DFT results

Compound; Space group; Functional; Result
Al8Ni4Co3Mn; I4/mmm, #139; rVV10; "E_mix (ref. MnNiAl2 and CoNiAl2, both P4/mmm) 2.759 meV per atom; Poisson's ratio νH in the Hill approximation 0.267; longitudinal sound velocity vl (polycrystalline) 6.999 km/s; transverse sound velocity vt of the polycrystalline aggregate 3.945 km/s; Debye temperature derived from elastic moduli 570.4 K"
Mn3CoNi4Al8; I4/mmm; DFT (PBEsol); "E_mix (ref. MnNiAl2 and CoNiAl2, both P4/mmm) 14.94 meV per atom; arithmetic mean of the Voigt and Reuss shear moduli 74.28 GPa; Young's modulus E in the Hill approximation 193.1 GPa; highest Γ-point phonon frequency of the simulation cell 399.4 cm⁻¹; Poisson's ratio νH in the Hill approximation 0.300; longitudinal sound velocity vl (polycrystalline) 6.644 km/s"